Simulation summary

Calculations on Ga7AlTe8 (space group P3m1) with DFT-LDA yield a computed E$_{g}$ (direct) of 0.582 eV.
With HSE, we obtain for ScGa2AlN4 (space group Pmm2) a computed E$_{g}$ (direct) of 4.002 eV and a median of the energy distribution of optical transitions of 8.404 eV.
With HSE, we obtain for CaRuO$_{4}$ (space group I4$_{1}$/amd, no. 141) a computed E$_{g}$ (direct) of 2.554 eV, a largest atomic spin magnetic moment of 1.115 μ_B and a median of the energy distribution of optical transitions of 7.704 eV.
With HSE, we obtain for LaYScAlO6 (space group R3) a computed E$_{g}$ (direct) of 6.270 eV.
Calculations on SnHg$_{3}$S$_{4}$ (space group P-43m, no. 215) (+2% isotropic strain within the (001) plane) with CAM-B3LYP+SOC yield a computed E$_{g}$ (direct) of 4.096 eV.
With HSE, we obtain for Rb$_{2}$Ag$_{2}$ZrSe$_{4}$ (space group C222, no. 21) a computed E$_{g}$ (direct) of 3.020 eV and a median of the energy distribution of optical transitions of 6.193 eV.
With HSE12, we obtain for PdSBr (space group C2/m, no. 12) (-1.5% isotropic strain within the (001) plane) a computed E$_{g}$ (direct) of 2.131 eV.
With HSE06+D3, we obtain for HfZr$_{3}$Se$_{12}$ (space group Cm, no. 8) (-3% [010] uniaxial strain) a computed E$_{g}$ (direct) of 1.017 eV, a strain energy of 9.013 meV per atom and an axial stress under uniaxial loading (tensile positive) of -4.066 GPa.